Calculated properties

O dangling bond on a single Si near the SiO2/Si(111) interface (model 2), within non-crystalline SiO2, 0.7 Å from interface no. 2; DFT-HSE06 (remark: one site in one model; this method missed its lab check); defect level for the vertical transition from charge 0 to -1, measured from the silicon valence band edge: 0.43 eV; E(q = -1, geometry of q = 0) − E(q = -1, relaxed geometry): 0.18 eV; defect level for the vertical transition from charge -1 to 0, measured from the silicon valence band edge: 0.15 eV; E(q = 0, geometry of q = -1) − E(q = 0, relaxed geometry): 0.10 eV; total mass-weighted displacement, 0/-1: 1.5 amu^½ Å